DFT results

When GaSe-prototype AlS (one layer) over a polar α-In$_{2}$Se$_{3}$-prototype Ga$_{2}$S$_{3}$ monolayer (1×1 on 1×1 cells, the polar layer strained to fit, as the polar layer's dipole switches from away from GaSe-type AlS to toward it) is calculated with r2SCAN+rVV10 (remark: not checked against measurements), the change in energy is 0.47 meV/Å², the change in the electrostatic potential step (vacuum above minus below) is 3.204 V, the change in the conduction band offset (GaSe-type AlS's edge minus the polar layer's) is -1.632 eV and the change in the mean electrostatic potential at GaSe-type AlS's atoms relative to the polar layer's is 1.583 V. We ran r2SCAN+rVV10 on monolayer HfS2 on a polar monolayer of CuInP2Se6 (√3×√3 on 1×1 cells, rotated by 30°, the polar layer strained to fit, as the polar layer's dipole switches from away from HfS2 to toward it) (remark: not checked against measurements) and found that its change in energy is -0.73 meV/Å², its change in the electrostatic potential step (vacuum above minus below) is 0.710 V, its change in the valence band offset (HfS2's edge minus the polar layer's) is -0.315 eV, its change in the conduction band offset (HfS2's edge minus the polar layer's) is -0.335 eV and its change in the mean electrostatic potential at HfS2's atoms relative to the polar layer's is 0.335 V.